Computed values

[r2SCAN+rVV10] wurtzite Al0.67Sc0.33N with Zn on 12.5% of the cation sites and compensating vacancies on 4.17% of the N sites, stress-free, one quasi-random Al26Sc16Zn6N46 cell: effective coordination number of Al = 3.9, mean bond length of Al = 1.898 Å, effective coordination number of Sc = 4.0, mean bond length of Sc = 2.092 Å, effective coordination number of Zn = 3.1, mean bond length of Zn = 1.974 Å
[r2SCAN+rVV10] wurtzite-type Al0.75Sc0.25N with gallium substituted on 16.7% of the cation sites, (0001) film, ε_xx = ε_yy = +2%, single SQS cell (Al28Sc12Ga8N48) (remark: this method missed its lab check): optical permittivity perpendicular to c = 5.03, optical permittivity along c = 5.24
[DFT-r2SCAN] Hf0.5Zr0.5O2 in the tetragonal P42/nmc structure with Gd replacing 6.25% of the cations, charge-balanced by vacancies on 1.56% of the O sites, polar-phase (111) in-plane lattice, ε_∥ = +2%, this phase in its lowest-energy epitaxial orientation, single quasirandom Hf15Zr15Gd2O63 supercell (remark: not checked against measurements; the tetragonal cell is distorted, and is tetragonal only on average): mean optical permittivity = 4.76
[ωB97M-V//ωB97X-D3(BJ)] gas-phase unimolecular decomposition of the AlH(OH) cation to the AlH cation and neutral OH (remark: not checked against measurements): dissociation energy at 0 K = 5.12 eV
[DFT (LDA)] perovskite SrTiO3 with 1 Zn for Ti and 2 La for Sr in 8 formula units, lowest arrangement found, stress-free, space group P1, pseudocubic axes a ≤ b ≤ c, single domain at 0 K and fixed strain (remark: the same calculation in r2SCAN+rVV10 missed its lab check; the cell is polar, so this may be a frozen ferroelectric's response; omits the quantum motion that keeps real SrTiO3 non-polar): mean static permittivity = 144, static permittivity along a = 123, static permittivity along b = 187, static permittivity along c = 121
[transition-state theory on r2SCAN+rVV10] a-TiO2 (4.1 OH/nm²), reaction HfCl4 → HfCl3* + Cl*, at a gas pressure of 10 Pa, in a 1.46 nm² simulation cell (remark: this method missed its lab check on sticking probabilities; one patch of a glass that a learned potential made; other bonds change too; the product can fall back, so it assumes a further step that takes 1 s): log10 of the net rate per site in s⁻¹, ignoring competing reactions (150 °C) = -4.5, log10 of the net rate per site in s⁻¹, ignoring competing reactions (250 °C) = -3.8, log10 of the net rate per site in s⁻¹, ignoring competing reactions (350 °C) = -3.3, log10 of the net rate per site in s⁻¹, ignoring competing reactions (450 °C) = -3.1
[B2GP-PLYP-D3(BJ)//ωB97X-D3(BJ)] gas-phase dissociative electron attachment e⁻ + Al(allyl) → Al⁻ + allyl (remark: not checked against measurements): thermochemical threshold energy at 0 K = 2.33 eV
[ωB97M-V//ωB97X-D3(BJ)] gaseous Ga(allyl)Me⁻, anion of: (allyl)(methyl)gallium: ground-state spin multiplicity = 1
[r2SCAN+rVV10] Y_Hf–V_O complex at the 180° (100) domain wall in orthorhombic Pca2_1 Hf0.5Zr0.5O2, one defect pair of net charge +1 per 51 Å² of wall, located at (0, 0, 0) and (0.25, -0.25, 0.25) of the non-polar parent cell, 3-coordinate oxygen site, cation species alternating plane by plane along c, tetragonal pattern conserved, polar layers in registry (remark: not checked against measurements; the defect changes its form as the wall passes; a layer can be half reversed, so the wall's places are only nominal; the wall slides freely from some places; the fixed cell favours places midway through a step; the wall is held partway through a step, so it depends on the defects' spacing; uncorrected for its images' field, which can attract the wall): binding energy to the wall (positive if they attract) = 0.702 eV
[harmonic transition-state theory on r2SCAN+rVV10//rev-vdW-DF2] reaction Rh(C2H4)2(acac)* + O* → Rh(CH3C(O)CHC(CH2)O)(C2H4)2* + OH* on Rh(111), acac: acetylacetonate (remark: the same calculation in rev-vdW-DF2 missed its lab check on barriers; the slab's lower magnetic state isn't used): log10 of the forward rate constant in s⁻¹ (200 °C, per site at unit coverages) = 2.5, log10 of the forward rate constant in s⁻¹ (300 °C, per site at unit coverages) = 4.3, log10 of the forward rate constant in s⁻¹ (400 °C, per site at unit coverages) = 5.6, log10 of the backward rate constant in s⁻¹ (300 °C, per site at unit coverages) = 1.7
[PBE0-D3(BJ) on a saddle from the learned potential OrbMol-v2] gas-phase oxidative addition MoCp2 + H2 → MoH2Cp2 (remark: not checked against measurements; DFT didn't confirm this saddle): transition-state electronic energy relative to the separated reactants (singlet path) = 35.0 kJ/mol
[HSE06-D3//r2SCAN+rVV10] AlCl3 on Si(111) terminated by one OH group per surface Si atom, 0.87 intact molecules per nm² (remark: not checked against measurements; an idealized termination; counts from the monomer, though the vapour can be largely dimers): adsorption energy (negative if bound) = -1.99 eV
[PBEsol ΔSCF on r2SCAN geometries] wurtzite zinc oxide, S-for-O substitution (S_{O}), charge 0, atom: Zn with 3 O at 1.96 to 1.97 Å and 1 S at 2.24 Å, 2.2 Å from the defect (remark: such values missed their lab check, which had only other elements): core-level Zn 2p binding-energy shift (relative to the perfect crystal) = 0.14 eV
[r2SCAN-D4//ωB97X-D3(BJ)] gas-phase dissociation HfF4(py) → HfF3(py) + F, py: pyridine (remark: not checked against measurements): bond dissociation energy at 0 K = 6.45 eV
[HSE06 ΔSCF] SiO2/4H-SiC (polar faces, model 4), O atom (bonded to 1 C at 1.47 Å and 1 Si at 1.67 Å with an angle of 120°; 0.6 Å into the amorphous SiO2 from the interface at the C face (000-1) of 4H-SiC) in a stack (remark: atoms' shifts narrowly missed their lab check; one small model of the interface): core-level O 1s binding-energy shift (relative to the mean line inside the amorphous SiO2) = -0.55 eV
[DFT-HSE06] V_O in an amorphous-HfO2 stack between Ti3AlC(001) electrodes, 4-fold Hf-coordinated site in a-HfO2, 3.8 Å from the electrode's outermost plane at interface 1, 7.2×10¹³ cm⁻² (remark: one site in one model; includes a false magnetism of the electrode; not checked against measurements): formation energy at the electrode's Fermi level (against O2 molecules) = 6.23 eV, scavenging energy to move this site's O into the electrode (negative if favourable) (between the electrode's inner atoms) = 2.00 eV, scavenging energy to move this site's O into the electrode (negative if favourable) (in a vacancy of C that the electrode already has) = 0.65 eV, energy to move this site's O to the nearer interface (negative if favourable) = 1.51 eV
[DFT-r2SCAN] Ru (space group P63/mmc), in biaxial tension in (0001), equal strains in the plane, free along its normal: in-plane normal stress (along [2-1-10], at the highest stress, positive in tension) = 36.2 GPa, in-plane normal stress (perpendicular to [2-1-10] in the plane, at the highest stress, positive in tension) = 36.2 GPa, shortest Ru-Ru distance (among the unstrained crystal's neighbours, at the highest stress) = 2.63 Å, longest Ru-Ru distance (among the unstrained crystal's neighbours, at the highest stress) = 3.03 Å
[r2SCAN+rVV10//rev-vdW-DF2] atomic O adsorbed on Si-terminated Mo5Si3(110) (remark: the same calculation in rev-vdW-DF2 missed its lab check): formation energy (against H2O(g) and H2(g)) = -1.22 eV
[ωB97M-V/C-PCM//B3LYP-D4] Ge-H bond oxidation by H2O2 in water (SiGe cluster model Ge(SiH3)(OH)2-H), one-step oxidation, [etchant] = 1 M, 3 extra explicit H2O (remark: this method missed its lab check; the change with temperature is unreliable; B3LYP-D4 and ωB97M-V disagree, so the saddle may be misplaced; probably too high, as this functional overestimates saddles with a long O-O bond; ωB97M-V's barriers for Ge and SiGe are far above those from measured etch rates): log10 of the Eyring rate per bond in s⁻¹ (80 °C, 1 mol/L of etchant) = -12.2
[B2GP-PLYP-D3(BJ)//ωB97X-D3(BJ)] dissociative electron attachment to gas-phase CH2 yielding H⁻ and CH (remark: not checked against measurements): thermochemical threshold energy at 0 K = 3.81 eV
[PBEsol + Boltzmann transport with a constant relaxation time] B20 AlPt (space group P2_13, #198), relaxed using the r2SCAN functional (remark: the same calculation in r2SCAN missed its lab check on Hall coefficients for a constant mean free path): ordinary weak-field Hall coefficient at 295 K (negative if electron-like) = 5.55 ×10⁻¹⁰ m³/C
[DFT-r2SCAN] amorphous In-Zn oxide (In:Zn = 1:3), H atom (of a hydroxyl; nearest O at 0.966 and 2.13 Å; its O has Zn at 1.96 Å (which has 4 O), In at 2.13 Å (6 O)) at interstitial H (charge -1; as a hydroxyl; nearest metals Zn at 2.4 Å, In at 2.5 Å, Zn at 2.6 Å, In at 2.6 Å and Zn at 2.8 Å) (remark: such values missed their lab check, which had only other elements; a learned potential made the glass; metals trap two of the electrons, and in HSE06 such forms are almost never as stable as charge +1; includes a lasting rearrangement of the glass): quadrupole coupling C_Q of ²H = 0.295 MHz, field-gradient asymmetry η = 0.06
[HSE06 (relaxed in HSE06)] low-density a-InGaZnO4 (5.24 g/cm³) with interstitial Cl, E_F at the CBM, referenced to ½Cl2 (remark: a learned potential made the glass; not checked against measurements): standard deviation over sites of the formation energy (charge -1) = 0.30 eV
[r2SCAN+rVV10] Au(111) slab: work function = 5.2 eV